Calculated properties

r2SCAN+rVV10 predicts that TlSbS2 in R3 has a hole effective mass in the heaviest direction of 0.62 m_e, an energy separation to the next band at the valence band maximum of 0.12 eV, a smallest vertical gap to the next band up among states near the conduction band edge of 0.01 eV, a minimum splitting between the top two valence bands near the VBM of 0.04 eV and a maximum electron or hole effective mass over all directions of 0.62 m_e.